DFT results

According to HSE06, VSn3O8 (Immm, orthorhombic) (remark: doubtful: the cell and its end members may not have kept one structure) has a mixing enthalpy with respect to P42/mnm SnO2 and P42/mnm VO2 of 10.85 meV per atom.